r2SCAN gives MgBr$_2$ (magnesium dibromide) in No. 164 a volume of 28.0 Å³/atom.